First-principles data

Task: estimate the SCAN+rVV10 result for the monoclinic InNbO₄(010) surface (17.4 Å thick) (remark: doubtful: it includes the strain energy of another functional's geometry).
Answer: γ_surf 1.06 J/m^2

Q: What does GGA-PBEsol give for the CoCuPt(100) surface [I4mm] (6.7 Å thick)?
A: The γ_surf is 2.35 J/m^2.

Task: estimate the GGA-PBEsol result for the (11-20) surface of SrAg2Zn [R-3m] (4.5 Å film).
Answer: γ_surf 0.77 J/m^2

Task: estimate the HISS result for the Ni₂Si₂Sr(101) surface [I4/mmm] (7.5 Å thick) (remark: doubtful: it includes the strain energy of another functional's geometry).
Answer: γ_surf 0.99 J/m^2

Task: estimate the PET-OMat-S (machine-learned potential) result for the Nb₈Ta₃(001) surface [C2/m] (18.6 Å thick).
Answer: γ_surf 2.35 J/m^2

Q: What does BEEF-vdW give for the AgNiPt₂(11-20) surface [R-3m] (8.2 Å thick) (remark: doubtful: it includes the strain energy of another functional's geometry)?
A: The γ_surf is 1.63 J/m^2.

Q: What does bond-order (force field) give for the Cd₂Te₃Zn(100) surface [C2] (20.2 Å thick)?
A: The γ_surf is 0.63 J/m^2.

Task: estimate the PET-OMAD-S (machine-learned potential) result for the In₃N₅Sc₂(11-20) surface [R3m] (5.2 Å thick).
Answer: γ_surf 1.51 J/m^2